When Mg2 P3 Sb1 Sn2 (C2) is calculated with r2SCAN+rVV10, the formation energy is -0.33 eV atom⁻¹.
When Mg1 O5 V2 (Cmcm) is calculated with r2SCAN+U+rVV10, the formation energy is -2.61 eV atom⁻¹.
When Ir2 Ru1 Te6 (C2/m) is calculated with r2SCAN, the formation energy is -0.35 eV atom⁻¹.
When Cu1 Ga1 S4 Zn2 (I-42m) is calculated with r2SCAN, the formation energy is -0.84 eV atom⁻¹.
We ran r2SCAN on β-HfF4 and found that its formation energy is -4.07 eV atom⁻¹. As measured, HfF4 (C2/c) has a formation enthalpy of -461.4 kcal/mol (monoclinic, 298 K).
We ran r2SCAN on Te2 Y3 (Pnma) and found that its formation energy is -1.25 eV atom⁻¹.
When N4 Ta3 Zr1 (Pm-3m) is calculated with PBEsol, the formation energy is -1.26 eV atom⁻¹.
When Ga1 La5 Te4 (I4/m) is calculated with r2SCAN+rVV10, the formation energy is -1.64 eV atom⁻¹.